r²SCAN predicts that the S_Al defect at the Σ9 (221)[1-10] symmetric tilt GB in CsCl-type NiAl (number of solute atoms per unit GB area = 4.06 nm⁻²) (remark: a lower structure may exist; the solute changed the boundary's structure) has a nearest-neighbor S-Ni distance (shortest) of 2.20 Å, a nearest-neighbor S-Al distance (shortest) of 2.53 Å, a Bader charge of the S solute of -1.07 e and a Δδn (normal expansion, relative to clean GB) of -0.07 Å.